Within RPBE//r2SCAN+rVV10, the etch step (*As)2(*AsH)GaCl → the surface without it + GaCl(g) (GaCl leaving; once the site has reacted with 1 HCl) on pristine GaAs(110) (in-plane cell area of 1.35 nm²) (remark: not checked against measurements; it's only for a move to another site) is found to have a ΔE to the adsorbed products, before desorption of 1.02 eV. The reaction O-H* + AlCl3 → O-AlCl2* + HCl (first ligand exchange) on monoclinic HfO2(-111) bearing 2.3 terminal OH, 2.3 bridging OH and 2.3 H2O per nm² (hydroxylated) (simulation cell of area 1.31 nm²) was studied in RPBE//r2SCAN+rVV10 (remark: not checked against measurements; other bonds change too), where its net energy change from isolated reactants to isolated products equals -0.87 eV, its ΔE (separated reactants → adsorbed products, before desorption) equals -1.06 eV and its desorption energy of the gas-phase product equals 0.19 eV. Within RPBE//rev-vdW-DF2, the reaction Al(CH3)Cl2* → Al(CH3)Cl* + Cl* on Al-terminated D023-ZrAl3(110) (remark: this method puts whole depositions too far uphill) is found to have a ΔE_rxn (species adsorbed separately) of -0.07 eV. Within rev-vdW-DF2, N(CH3)2 group transfer from adsorbed Al(N(CH3)2)Cl2 to the Al-terminated NiAl(100) surface leaving adsorbed AlCl2 (remark: this method puts whole depositions too far uphill) is found to have a ΔE_rxn (species adsorbed separately) of 0.28 eV. Within rev-vdW-DF2//r2SCAN+rVV10, the etch step *Al + *OH + HI(g) → *Al-I + H2O(g) (HI turning OH into H2O) on α-Al2O3(1-102) covered by 4.1 terminal OH and 4.1 bridging OH groups per nm² (in-plane cell area of 1.22 nm²) (remark: not checked against measurements) is found to have a net energy change from isolated reactants to isolated products of 0.04 eV, an energy of the separated products relative to the separated reactants for the best site found of -0.23 eV and an energy of the adsorbed products relative to the separated reactants of -1.29 eV. Within optB88-vdW//rev-vdW-DF2, the surface reaction CH3CH2C* → CH3CHC* + H* over η2-CuAl(001) (Al/Cu termination, b < c < a setting) (remark: not checked against measurements) is found to have a ΔE_rxn (species adsorbed separately) of 0.22 eV. Within optB88-vdW//rev-vdW-DF2, the reaction Ru(dmpd)2* + H* → Ru(dmpd)* + Hdmpd* on Ru(0001) (Hdmpd: 2,4-dimethyl-1,3-pentadiene, dmpd: 2,4-dimethylpentadienyl) (remark: this method puts whole depositions too far uphill) is found to have a ΔE_rxn (species adsorbed separately) of -2.31 eV. the decomposition of SiH2I2* to SiH2I* + I* over Ni/Si-terminated NiSi(111) in the presence of preadsorbed atomic chlorine (6.9 atoms/nm²) (A = 1.16 nm²) was studied in RPBE//rev-vdW-DF2 (remark: not checked against measurements; it may split as it lands), where its ΔE_rxn (species adsorbed separately) equals 0.56 eV.